We ran GGA-PBEsol on AgMgPdSn (F-43m) and found that its incompressibility is 102 GPa.